An O atom (bonded to 4 In; 2.85 Å from the defect) at an O vacancy holding one H (charge -1; as H on metal; the missing O was bonded to 4 In; nearest metals In at 2.2 Å, In at 2.2 Å, In at 2.2 Å, In at 2.3 Å and In at 3.6 Å) in amorphous multicomponent oxide with In, Ga and Zn cations in a mole ratio of 10:1:1 was studied in r²SCAN (remark: such values missed their lab check; a learned potential made the glass; it may ionize in a larger cell; metals trap two of the electrons, and in HSE06 such forms are almost never as stable as charge +1), where its NQCC C_Q for ¹⁷O equals 2.37 MHz and its quadrupolar asymmetry parameter ηQ equals 0.62.
Within LAK on r2SCAN geometries, an O atom (bonded to 3 In and 1 Zn; 3.70 Å from the defect) at an O vacancy holding one H (charge -1; as H on metal; the missing O was bonded to 2 Ga and 1 Zn; nearest metals Ga at 1.6 Å, Zn at 1.7 Å, Ga at 2.1 Å, Ga at 3.1 Å and Zn at 3.5 Å) in amorphous InGaZnO4 quenched at 3 K/ps (remark: such values missed their lab check; a learned potential made the glass; it may ionize in a larger cell; metals trap two of the electrons, and in HSE06 such forms are almost never as stable as charge +1) is found to have a NQCC C_Q for ¹⁷O of -2.56 MHz.
An O atom (bonded to 2 In and 2 Zn at 1.99 to 2.30 Å) in amorphous InZnO_x (In/Zn = 1/3) (defect-free, quenched sample 4) was studied in LAK on r2SCAN geometries (remark: such values missed their lab check; a learned potential made the glass), where its NQCC C_Q for ¹⁷O equals 1.86 MHz.
An O atom (bonded to 3 Ga at 1.87 to 1.96 Å) in amorphous multicomponent oxide with In, Ga and Zn cations in a mole ratio of 1:3:2 (defect-free, quenched sample 7) was studied in r²SCAN (remark: such values missed their lab check; a learned potential made the glass), where its NQCC C_Q for ¹⁷O equals 4.78 MHz and its quadrupolar asymmetry parameter ηQ equals 0.59.
An O atom (bonded to 3 In and 1 Zn at 2.03 to 2.21 Å) in amorphous InZnO_x (In/Zn = 5/1) (defect-free, quenched sample 1) was studied in LAK on r2SCAN geometries (remark: such values missed their lab check; a learned potential made the glass; the sign means little, as η is near 1), where its NQCC C_Q for ¹⁷O equals 1.97 MHz.
An O atom (bonded to 2 In and 1 Ga at 1.84 to 2.12 Å) in amorphous multicomponent oxide with In, Ga and Zn cations in a mole ratio of 3:2:1 (defect-free, quenched sample 1) was studied in LAK on r2SCAN geometries (remark: such values missed their lab check; a learned potential made the glass), where its NQCC C_Q for ¹⁷O equals 4.83 MHz.
Within r²SCAN, an O atom (bonded to 1 Ga and 2 Zn; 2.47 Å from the defect) at an O vacancy holding two H (charge 0; as two H on metals; the missing O was bonded to 1 In, 1 Ga and 2 Zn; nearest metals Ga at 1.8 Å, Zn at 1.8 Å, Zn at 2.5 Å, In at 2.9 Å and Zn at 3.5 Å) in amorphous multicomponent oxide with In, Ga and Zn cations in a mole ratio of 1:3:6 (remark: such values missed their lab check; a learned potential made the glass; includes a lasting rearrangement of the glass) is found to have a NQCC C_Q for ¹⁷O of 5.57 MHz and a quadrupolar asymmetry parameter ηQ of 0.31.
Within r²SCAN, an O atom (bonded to 1 Ga and 2 Zn; 3.24 Å from the defect) at interstitial H (charge -1; as H on metal; nearest metals Zn at 1.6 Å, Zn at 1.8 Å, Zn at 2.8 Å, Zn at 3.2 Å and Ga at 3.3 Å) in amorphous GaZnO_x (Ga/Zn = 1/2) (remark: such values missed their lab check; a learned potential made the glass; usually not the lowest form at this charge; includes a lasting rearrangement of the glass) is found to have a NQCC C_Q for ¹⁷O of 4.26 MHz and a quadrupolar asymmetry parameter ηQ of 0.85.
An O atom (bonded to 2 In and 2 Zn at 1.95 to 2.34 Å) in amorphous multicomponent oxide with In, Ga and Zn cations in a mole ratio of 2:1:1 (defect-free, quenched sample 4) was studied in LAK on r2SCAN geometries (remark: such values missed their lab check; a learned potential made the glass), where its NQCC C_Q for ¹⁷O equals 1.20 MHz.
Within r²SCAN, an O atom (bonded to 2 In and 2 Zn; 2.55 Å from the defect) at interstitial H (charge -1; as H on metal; nearest metals In at 1.8 Å, Zn at 1.9 Å, In at 2.7 Å, Zn at 2.8 Å and Zn at 3.6 Å) in amorphous multicomponent oxide with In, Ga and Zn cations in a mole ratio of 5:1:3 (remark: such values missed their lab check; a learned potential made the glass; usually not the lowest form at this charge) is found to have a NQCC C_Q for ¹⁷O of 1.07 MHz and a quadrupolar asymmetry parameter ηQ of 0.09.
Within LAK on r2SCAN geometries, an O atom (bonded to 1 In and 2 Ga; 3.76 Å from the defect) at interstitial H (charge -1; as a hydroxyl; nearest metals Ga at 2.7 Å, In at 2.7 Å, In at 2.8 Å, In at 2.9 Å and In at 3.1 Å) in amorphous multicomponent oxide with In, Ga and Zn cations in a mole ratio of 2:2:1 (remark: such values missed their lab check; a learned potential made the glass; metals trap two of the electrons, and in HSE06 such forms are almost never as stable as charge +1) is found to have a NQCC C_Q for ¹⁷O of 4.30 MHz.
An O atom (bonded to 1 In and 2 Ga at 1.83 to 2.11 Å) in amorphous multicomponent oxide with In, Ga and Zn cations in a mole ratio of 4:1:1 (defect-free, quenched sample 2) was studied in r2SCAN with semicore states (remark: such values missed their lab check; a learned potential made the glass), where its NQCC C_Q for ¹⁷O equals 4.30 MHz.
An O atom (bonded to 1 In and 2 Ga at 1.86 to 2.20 Å) in amorphous multicomponent oxide with In, Ga and Zn cations in a mole ratio of 1:2:1 (defect-free, quenched sample 2) was studied in r²SCAN (remark: such values missed their lab check; a learned potential made the glass), where its NQCC C_Q for ¹⁷O equals 5.87 MHz and its quadrupolar asymmetry parameter ηQ equals 0.46.
An O atom (bonded to 2 In and 2 Zn; 3.14 Å from the defect) at interstitial H (charge -1; as a hydroxyl; nearest metals Zn at 2.5 Å, In at 2.7 Å, Ga at 2.7 Å, Ga at 2.9 Å and Ga at 3.0 Å) in amorphous multicomponent oxide with In, Ga and Zn cations in a mole ratio of 2:1:2 was studied in r²SCAN (remark: such values missed their lab check; a learned potential made the glass; it may ionize in a larger cell; metals trap two of the electrons, and in HSE06 such forms are almost never as stable as charge +1; includes a lasting rearrangement of the glass), where its NQCC C_Q for ¹⁷O equals 2.37 MHz and its quadrupolar asymmetry parameter ηQ equals 0.42.
An O atom (bonded to 1 In, 1 Ga and 2 Zn; 3.36 Å from the defect) at an O vacancy (charge +2; the missing O was bonded to 1 Ga and 2 Zn; nearest metals Zn at 2.4 Å, Zn at 2.5 Å, Ga at 3.0 Å, Zn at 3.6 Å and Zn at 3.6 Å) in amorphous multicomponent oxide with In, Ga and Zn cations in a mole ratio of 1:1:2 was studied in r²SCAN (remark: such values missed their lab check; a learned potential made the glass), where its NQCC C_Q for ¹⁷O equals -3.25 MHz and its quadrupolar asymmetry parameter ηQ equals 0.77.